monoclinic VTa2Ca2O8 (#15) / r2SCAN+U / m*_DOS (electrons): 11 mₑ / 300 K effective density of conduction-band states NC: 8.7e+20 per cm³ / separation between the lowest conduction band and the next one of the same spin: 0.00 eV / hole effective mass: 20 mₑ / valence band DOS mass: 14 mₑ / effective density of states for holes at T = 300 K: 1.3e+21 per cm³
orthorhombic SnZnSrSe4 (#40) / r2SCAN+rVV10 / m*_DOS (electrons): 1.2 mₑ / 300 K effective density of conduction-band states NC: 3.3e+19 per cm³ / energy difference between the first and second conduction bands: 0.30 eV / hole effective mass: 1.1 mₑ / valence band DOS mass: 2.1 mₑ / effective density of states for holes at T = 300 K: 7.6e+19 per cm³